RuxMn1−xSi (x = 0.5) (space group #198), random alloy; DFT-r2SCAN; mean nearest neighbour distances (Ru–Ru): 2.91 Å; mean nearest neighbour distances (Ru–Mn): 2.87 Å; mean nearest neighbour distances (Ru–Si): 2.50 Å; mean nearest neighbour distances (Mn–Mn): 2.81 Å; mean nearest neighbour distances (Mn–Si): 2.51 Å
AgAlxSc1−xO2 (x = 0.233) (space group #166), random alloy; DFT-r2SCAN; mean nearest neighbour distances (Al–O): 1.95 Å; mean nearest neighbour distances (Sc–O): 2.11 Å
SnTe1−xSbx (x = 0.267) (space group #225), random alloy; r2SCAN+rVV10; mean nearest neighbour distances (Sn–Te): 3.15 Å; mean nearest neighbour distances (Sn–Sb): 3.06 Å
BaZrxNb1−xO3 (x = 0.25) (space group #221), random alloy; DFT-r2SCAN; mean nearest neighbour distances (Zr–O): 2.10 Å; mean nearest neighbour distances (Nb–O): 2.05 Å
InxMo1−xN (x = 0.875) (space group #186), random alloy; DFT-r2SCAN; mean nearest neighbour distances (In–N): 2.18 Å; mean nearest neighbour distances (Mo–N): 2.02 Å
NbxTa1−xS2 (x = 0.75) (space group #194), random alloy; r2SCAN+rVV10; mean nearest neighbour distances (Nb–S): 2.48 Å; mean nearest neighbour distances (Ta–S): 2.47 Å
La2Sb0.75Bi0.25 (space group I4/mmm), random alloy; r2SCAN+rVV10; mean nearest neighbour distances (La–Sb): 3.38 Å; mean nearest neighbour distances (La–Bi): 3.42 Å
Cu2Zn0.5Mg0.5SiS4 (space group #31), random alloy; DFT-r2SCAN; mean nearest neighbour distances (Zn–S): 2.36 Å; mean nearest neighbour distances (Mg–S): 2.45 Å
YCrxP1−xO4 (x = 0.5) (space group #98), random alloy; r2SCAN+U; mean nearest neighbour distances (Cr–O): 1.69 Å; mean nearest neighbour distances (P–O): 1.54 Å
ZrGexSi1−xO4 (x = 0.5) (space group #88), random alloy; DFT-r2SCAN; mean nearest neighbour distances (Ge–O): 1.76 Å; mean nearest neighbour distances (Si–O): 1.66 Å
Y2.167In3.833WO12 (space group #148), random alloy; DFT-r2SCAN; mean nearest neighbour distances (Y–O): 2.29 Å; mean nearest neighbour distances (In–O): 2.21 Å
V0.25Fe0.75 (space group Im-3m), random alloy; DFT-r2SCAN; mean nearest neighbour distances (V–V): 2.56 Å; mean nearest neighbour distances (V–Fe): 2.50 Å; mean nearest neighbour distances (Fe–Fe): 2.49 Å
AgGaxAl1−xO2 (x = 0.633) (space group #166), random alloy; DFT-r2SCAN; mean nearest neighbour distances (Ga–O): 1.99 Å; mean nearest neighbour distances (Al–O): 1.93 Å
MnAl0.25Ir0.75 (space group P4/mmm), random alloy; DFT-r2SCAN; mean nearest neighbour distances (Mn–Al): 2.70 Å; mean nearest neighbour distances (Mn–Ir): 2.67 Å; mean nearest neighbour distances (Al–Al): 2.88 Å; mean nearest neighbour distances (Al–Ir): 2.67 Å; mean nearest neighbour distances (Ir–Ir): 2.76 Å
(BixSb1−x)2S3 (x = 0.625) (space group #62), random alloy; r2SCAN+rVV10; mean nearest neighbour distances (Bi–S): 2.75 Å; mean nearest neighbour distances (Sb–S): 2.66 Å
BaMoxW1−xO4 (x = 0.65) (space group #88), random alloy; DFT-r2SCAN; mean nearest neighbour distances (Mo–O): 1.77 Å; mean nearest neighbour distances (W–O): 1.78 Å
TixZr1−xC (x = 0.5) (space group #225), random alloy; DFT-r2SCAN; mean nearest neighbour distances (Ti–C): 2.24 Å; mean nearest neighbour distances (Zr–C): 2.30 Å
(NbxTi1−x)2AlC (x = 0.75) (space group #194), random alloy; DFT-r2SCAN; mean nearest neighbour distances (Nb–C): 2.18 Å; mean nearest neighbour distances (Ti–C): 2.13 Å
Mn5Si0.75Ge2.25 (space group #193), random alloy; DFT-r2SCAN; mean nearest neighbour distances (Mn–Si): 2.52 Å; mean nearest neighbour distances (Mn–Ge): 2.57 Å; mean nearest neighbour distances (Si–Si): 2.81 Å; mean nearest neighbour distances (Si–Ge): 2.88 Å; mean nearest neighbour distances (Ge–Ge): 2.90 Å
Ti2.25Ta0.75AlC2 (space group #194), random alloy; DFT-r2SCAN; mean nearest neighbour distances (Ti–C): 2.14 Å; mean nearest neighbour distances (Ta–C): 2.17 Å
BiSbTe3 (space group #166), random alloy; r2SCAN+rVV10; mean nearest neighbour distances (Bi–Te): 3.15 Å; mean nearest neighbour distances (Sb–Te): 3.10 Å
Ca2Ni0.25Co0.75WO6 (space group #14), random alloy; r2SCAN+U; mean nearest neighbour distances (Ni–O): 2.08 Å; mean nearest neighbour distances (Co–O): 2.10 Å
SrVxRu1−xO3 (x = 0.5) (space group #221), random alloy; r2SCAN+U; mean nearest neighbour distances (V–O): 1.93 Å; mean nearest neighbour distances (Ru–O): 1.98 Å
WxV1−xS2 (x = 0.95) (space group #160), random alloy; r2SCAN+rVV10; mean nearest neighbour distances (W–S): 2.40 Å; mean nearest neighbour distances (V–S): 2.36 Å